Calculated properties

We ran rev-vdW-DF2 on solid Ru(C5H4Me)(CO)2I (molecular crystal, space group P-1, 2 formula units per primitive cell) and found that its mean Ru-I bond length is 2.734 Å, its mean Ru-C bond length is 2.151 Å, its shortest intermolecular C-H contact is 2.79 Å, its shortest intermolecular O-H contact is 2.57 Å, its shortest intermolecular I-H contact is 3.12 Å and its shortest intermolecular Ru-O contact is 4.00 Å.